Computed values

1. NbV2Si6 in C222, (001) surface, 6.4 Å film: GGA-PBE average DOS within approximately ±0.2 eV of the Fermi level 0.973 states/eV per atom
2. cupric oxide (CuO) in P42/mmc, tetragonal, (101) facet, 10.1 Å film: GGA-PBEsol average DOS within approximately ±0.2 eV of the Fermi level 0.594 states/eV per atom
3. BaCoFeAs2 in I-4m2, (100) surface, 5.8 Å film: GGA-PBEsol (remark: doubtful) average DOS within approximately ±0.2 eV of the Fermi level 1.115 states/eV per atom
4. Ge1 Pd1 Pt1 Si1 in Pmn21, orthorhombic, (100) facet, 5.4 Å film: GGA-PBEsol average DOS within approximately ±0.2 eV of the Fermi level 0.467 states/eV per atom
5. fluorite-type PtSn2: AM05 average DOS within approximately ±0.2 eV of the Fermi level 0.343 states/eV per atom, Fermi velocity averaged over the Fermi surface 8.903 10⁵ m/s
6. L10 MnGa in P4/mmm, tetragonal, (110) facet, 5.6 Å film: PW91 average DOS within approximately ±0.2 eV of the Fermi level 0.805 states/eV per atom, spin polarization ratio near the Fermi energy 0.17 %, largest atomic spin magnetic moment 2.647 Bohr magnetons
7. rutile tungsten dioxide: GGA-PBE average DOS within approximately ±0.2 eV of the Fermi level 0.286 states/eV per atom
8. Ce1 Cu1 Sb2 in P4/nmm, tetragonal, (100) facet, 8.7 Å film: GGA-PBEsol (remark: doubtful) average DOS within approximately ±0.2 eV of the Fermi level 1.403 states/eV per atom
9. Al2 Co1 Ru1 in P4/mmm, tetragonal, (110) facet, 8.2 Å film: PW91 average DOS within approximately ±0.2 eV of the Fermi level 0.921 states/eV per atom
10. cobalt (Co), (0001)-oriented film, about 10 Å thick, with Ni for the outermost Co: GGA-PBE average DOS within approximately ±0.2 eV of the Fermi level 1.208 states/eV per atom, spin polarization ratio near the Fermi energy -74.34 %, largest atomic spin magnetic moment 1.658 Bohr magnetons
11. HfTaS2Te2 in P2/m: r²SCAN+rVV10 average DOS within approximately ±0.2 eV of the Fermi level 0.442 states/eV per atom
12. TiMoN2 in P63/mmc, (11-20) surface, 5.7 Å film: r²SCAN (remark: doubtful) average DOS within approximately ±0.2 eV of the Fermi level 0.367 states/eV per atom
13. Co1 Cu1 Ni1 in Imm2, orthorhombic, (010) facet, 8.8 Å film: revPBE average DOS within approximately ±0.2 eV of the Fermi level 1.148 states/eV per atom, spin polarization ratio near the Fermi energy -75.03 %, largest atomic spin magnetic moment 1.907 Bohr magnetons
14. Ta3Ga2 in P4/mbm, (100) surface, 6.9 Å film: GGA-PBE average DOS within approximately ±0.2 eV of the Fermi level 0.781 states/eV per atom
15. Mo1 N1 Ta1 in P4/nmm, tetragonal, (100) facet, 7.7 Å film: GGA-PBE average DOS within approximately ±0.2 eV of the Fermi level 0.689 states/eV per atom
16. Pb4 Pd1 in Ccce, orthorhombic, (110) facet, 11.8 Å film: GGA-PBEsol (remark: doubtful) average DOS within approximately ±0.2 eV of the Fermi level 0.451 states/eV per atom
17. Pd2 Ti1 Zn1 in P4/mmm, tetragonal, (110) facet, 4.6 Å film: GGA-PBE average DOS within approximately ±0.2 eV of the Fermi level 0.744 states/eV per atom
18. Ag1 Li6 Zn1 in R-3m, rhombohedral, (10-10) facet, 5.2 Å film: GGA-PBE (remark: doubtful) average DOS within approximately ±0.2 eV of the Fermi level 0.438 states/eV per atom
19. Au3 Na2 in Immm, orthorhombic: DFT-LDA average DOS within approximately ±0.2 eV of the Fermi level 0.235 states/eV per atom
20. Mo1 Re1 S4 in Pmma, orthorhombic, free-standing 2D crystal, 2 layers: PBE+D3(BJ) average DOS within approximately ±0.2 eV of the Fermi level 0.473 states/eV per atom
21. C1 Hf1 N2 Ti2 in Imm2, orthorhombic, (010) facet, 4.3 Å film: GGA-PBEsol average DOS within approximately ±0.2 eV of the Fermi level 0.453 states/eV per atom
22. NbWS4 in Pmma, sheet, 2 layers: GGA-PBE average DOS within approximately ±0.2 eV of the Fermi level 0.465 states/eV per atom
23. W, (110) film, about 9 Å thick, with Mo for the outermost W: LDA+SOC average DOS within approximately ±0.2 eV of the Fermi level 0.897 states/eV per atom
24. Cu1 Mg1 Sn1 in F-43m, cubic, (110) facet, 8.7 Å film: DFT-LDA (remark: doubtful) average DOS within approximately ±0.2 eV of the Fermi level 0.553 states/eV per atom
25. Hf1 Te6 V1 Zr1 in Cm, monoclinic: GGA-PBE average DOS within approximately ±0.2 eV of the Fermi level 0.550 states/eV per atom, spin polarization ratio near the Fermi energy 57.77 %, largest atomic spin magnetic moment 2.056 Bohr magnetons
26. dicalcium nitride (Ca2N), (11-20)-oriented film, about 9 Å thick: r²SCAN average DOS within approximately ±0.2 eV of the Fermi level 0.313 states/eV per atom
27. Sb1 Se3 in P4/mmm, tetragonal, (100) facet, 11.6 Å film: r²SCAN average DOS within approximately ±0.2 eV of the Fermi level 0.497 states/eV per atom
28. costibite cobalt antimony sulfide in Pmn21, orthorhombic, (100) facet, 9.1 Å film: GGA-PBE average DOS within approximately ±0.2 eV of the Fermi level 0.708 states/eV per atom
29. molybdenum (Mo) in Im-3m, cubic: r²SCAN+D3(BJ)-ATM average DOS within approximately ±0.2 eV of the Fermi level 0.564 states/eV per atom, Fermi velocity averaged over the Fermi surface 8.347 10⁵ m/s
30. Se4 Ta1 V1 in Cmmm, orthorhombic, (010) facet, 8.9 Å film: GGA-PBE average DOS within approximately ±0.2 eV of the Fermi level 0.687 states/eV per atom, spin polarization ratio near the Fermi energy 80.08 %, largest atomic spin magnetic moment 1.612 Bohr magnetons
31. L12 MnPt3 in Pm-3m, cubic, (111) facet, 4.5 Å film: GGA-PBEsol average DOS within approximately ±0.2 eV of the Fermi level 1.121 states/eV per atom, largest atomic spin magnetic moment 3.941 Bohr magnetons
32. Ni1 Ru1 in P4/mmm, tetragonal: r²SCAN+rVV10 average DOS within approximately ±0.2 eV of the Fermi level 1.158 states/eV per atom, Fermi velocity averaged over the Fermi surface 4.349 10⁵ m/s